{"compound": "NiCo2Nb2TiSi3", "space_group": "P21/c", "system": "(101) face, spin polarization neglected", "method": "r2SCAN", "surface energy [J/m2]": 2.8}
{"compound": "Nb10Sc2Ba4O17F2", "space_group": "I4/mmm", "method": "r2SCAN", "density [g/cm³]": 6.41, "energy above competing phases [meV/atom]": 50, "cohesive energy [eV/atom]": 6.59, "states at Fermi level [per eV per atom]": 0.19}